| Compound | Symmetry | System | Theory | Result |
|---|---|---|---|---|
| Sc4NiCu3(110) | P4/mmm | 4.5 Å thick | GGA-PBEsol | density of states within about 0.2 eV of the Fermi level 1.024 states/eV per atom |
| MnAlSi(110) | I4mm | 8.5 Å thick | vdW-DF-C09 | work function 4.41 eV |